Computed values

diamond cubic Si, substitutional Al impurity next to a substitutional Au impurity (Al_Si–Au_Si), charge -1, spin 1/2, about Cs symmetry, nucleus: Si with 3 Si at 2.32 to 2.36 Å and 1 Au at 2.36 Å, 4.11 Å from the atom with the most spin; r2SCAN on HSE06 geometries (remark: rough, as it's sensitive to the k-mesh; the isotropic part lacks core polarization); isotropic part of the ²⁹Si hyperfine tensor: 25.6 MHz; axial component b of the ²⁹Si hyperfine tensor (A∥ = a + 2b): 1.91 MHz